DFT results

La3IrGa3 (C2/m, monoclinic) by r2SCAN meta-GGA => number of electrons in occupied 5d states per La atom 2.1, centre of gravity of the occupied La 5d states with respect to the Fermi energy -1.85 eV, number of electrons in occupied 4f states per La atom 0.2, centre of gravity of the occupied La 4f states with respect to the Fermi energy -1.32 eV, number of electrons in occupied 5d states per Ir atom 8.0, centre of gravity of the occupied Ir 5d states with respect to the Fermi energy -2.56 eV